Computed values

When Mg3Si2O5(OH)4 in P31m is calculated with r2SCAN+rVV10, the theoretical density is 2.62 g/cm3, the energy above the convex hull of competing phases is -6 meV per atom and the cohesion energy is 5.24 eV per atom. Experimentally, Mg3Si2O5(OH)4 (P31m) has a density of 2.55 g/cm³ (lizardite).

We ran DFT-r2SCAN on BaGeTeO6 in #149 and found that its theoretical density is 5.44 g/cm3, its energy above the convex hull of competing phases is -55 meV per atom and its cohesion energy is 4.76 eV per atom.

When LaRh2Al3 in P6/mmm is calculated with DFT-r2SCAN, the theoretical density is 6.53 g/cm3, the energy above the convex hull of competing phases is 82 meV per atom, the cohesion energy is 5.13 eV per atom and the DOS at E_F is 0.55 per eV per atom.

We ran DFT-r2SCAN on V8GaC4 in #12 and found that its theoretical density is 6.03 g/cm3, its energy above the convex hull of competing phases is 41 meV per atom, its cohesion energy is 5.97 eV per atom and its DOS at E_F is 0.69 per eV per atom.

We ran r2SCAN+U on Li2Mn3O7 in #2 and found that its theoretical density is 4.08 g/cm3 and its energy above the convex hull of competing phases is 18 meV per atom.

We ran DFT-r2SCAN on TaRhGa in #194 and found that its theoretical density is 12.99 g/cm3, its energy above the convex hull of competing phases is 45 meV per atom, its cohesion energy is 5.97 eV per atom and its DOS at E_F is 0.56 per eV per atom.

When Ba3Ti3O8 in C2/m is calculated with r2SCAN+rVV10, the theoretical density is 5.86 g/cm3, the energy above the convex hull of competing phases is 28 meV per atom, the cohesion energy is 6.47 eV per atom and the DOS at E_F is 0.19 per eV per atom.

When Ag2HgSe2 in #14 is calculated with optB86b-vdW, the theoretical density is 8.39 g/cm3 and the energy above the convex hull of competing phases is 14 meV per atom.

We ran r2SCAN+rVV10 on LiAlSe2 in #33 and found that its theoretical density is 3.47 g/cm3, its energy above the convex hull of competing phases is -91 meV per atom and its cohesion energy is 3.94 eV per atom.

When HfZr2N2 in #164 is calculated with DFT-r2SCAN, the theoretical density is 9.05 g/cm3, the energy above the convex hull of competing phases is 72 meV per atom, the cohesion energy is 7.01 eV per atom and the DOS at E_F is 0.47 per eV per atom.

When TiTe5 in #63 is calculated with vdW-DF3-opt2, the theoretical density is 6.08 g/cm3 and the DOS at E_F is 0.219 per eV per atom.

When La4Mg in #139 is calculated with optB86b-vdW, the theoretical density is 5.81 g/cm3, the energy above the convex hull of competing phases is 16 meV per atom and the DOS at E_F is 1.51 per eV per atom.

When NiAl8W7O32 in #5 is calculated with r2SCAN+U, the theoretical density is 7.17 g/cm3 and the energy above the convex hull of competing phases is 37 meV per atom.

We ran DFT-r2SCAN on AgZn2InTe4 in #121 and found that its theoretical density is 5.74 g/cm3, its energy above the convex hull of competing phases is 10 meV per atom and its cohesion energy is 2.62 eV per atom.

When Ba4TiN4 in #2 is calculated with DFT-r2SCAN, the theoretical density is 5.53 g/cm3, the energy above the convex hull of competing phases is 40 meV per atom and the cohesion energy is 4.58 eV per atom.

When Sc24Zn12SiN12 in #38 (no spin) is calculated with DFT-r2SCAN, the theoretical density is 4.64 g/cm3, the cohesion energy is 4.80 eV per atom and the DOS at E_F is 0.469 per eV per atom.

We ran DFT-PBEsol on Sc4ZrN4 in I4/m and found that its theoretical density is 4.77 g/cm3, its energy above the convex hull of competing phases is 34 meV per atom and its DOS at E_F is 0.27 per eV per atom.

We ran DFT-r2SCAN on Ag5Al in #12 and found that its theoretical density is 9.28 g/cm3, its energy above the convex hull of competing phases is 27 meV per atom, its cohesion energy is 3.02 eV per atom and its DOS at E_F is 0.28 per eV per atom.

When Ca2Pd5Cu5 in #47 is calculated with DFT-r2SCAN, the theoretical density is 7.95 g/cm3, the energy above the convex hull of competing phases is 16 meV per atom, the cohesion energy is 4.05 eV per atom and the DOS at E_F is 0.32 per eV per atom.

When Ta6Mo5Ni in Immm is calculated with DFT-r2SCAN, the theoretical density is 13.81 g/cm3, the energy above the convex hull of competing phases is 36 meV per atom, the cohesion energy is 6.85 eV per atom and the DOS at E_F is 0.53 per eV per atom.

We ran r2SCAN+rVV10 on TlGaSe2 in #140 and found that its theoretical density is 6.94 g/cm3, its energy above the convex hull of competing phases is -81 meV per atom and its cohesion energy is 3.37 eV per atom. Experimentally, TlGaSe2 (I4/mcm) has a density of 6.72 g/cm³ (TlSe type, high-pressure form II, directly measured density).

When BaSi in Cmcm is calculated with DFT-r2SCAN, the theoretical density is 4.34 g/cm3, the energy above the convex hull of competing phases is -30 meV per atom, the cohesion energy is 3.88 eV per atom and the DOS at E_F is 0.24 per eV per atom. When BaSi (Cmcm) is measured, the density is 4.433 g/cm³ (X-ray).

We ran DFT-r2SCAN on Ba2Zr3VF20 in #1 and found that its theoretical density is 4.20 g/cm3, its energy above the convex hull of competing phases is 36 meV per atom and its cohesion energy is 5.59 eV per atom.

When Ta6CN2 in #162 is calculated with DFT-r2SCAN, the theoretical density is 15.46 g/cm3, the energy above the convex hull of competing phases is 21 meV per atom, the cohesion energy is 8.12 eV per atom and the DOS at E_F is 0.30 per eV per atom.